Computed values

Within r²SCAN, orthorhombic HfNbZn (space group Amm2, No. 38) is found to have an optical reflectivity R at 450 nm of 55 %, an optical reflectivity R at 550 nm of 53 %, an optical reflectivity R at 633 nm of 54 % and an optical reflectivity R at 650 nm of 54 %.